SiH₃Cl adsorbed on Si-terminated CoSi₂(111) precovered with 3.4 acac per nm², 1.49 nm² cell, acac: acetylacetonate by rev-vdW-DF2 (remark: the layer has a lower arrangement that the search missed) => longest Si-H bond length in the adsorbate 1.49 Å, Si–Cl bond length in the adsorbate 2.08 Å